DFT results

At the r2SCAN+rVV10 level, a freestanding nanosheet of polar Pmn2_1-phase HfO2 with (011) faces and 5 cation layers (indexed on a 3.4 × 5.1 × 3.8 Å cell, at -1.5% biaxial strain, bare, faces named by its polarization as cut) (remark: not checked against measurements; the film left that phase as it relaxed, and what it became depends on the search) shows a mean cation Bader charge in cation layer 1 (counted from the polarization's positive face) of 2.63 e, a mean cation Bader charge in cation layer 2 (counted from the polarization's positive face) of 2.66 e, a mean cation Bader charge in cation layer 3 (counted from the polarization's positive face) of 2.65 e, a mean cation Bader charge in cation layer 4 (counted from the polarization's positive face) of 2.66 e and a mean cation Bader charge in cation layer 5 (counted from the polarization's positive face) of 2.63 e.